Calculated properties

r2SCAN+D3(BJ) gives cinnabar (mercuric sulfide) (P = 1.5 GPa) a hole mass (harmonic mean over directions) of 1.113 m_e.
LDA gives HfSi5N8 in F-43m a hole mass (harmonic mean over directions) of 1.272 m_e.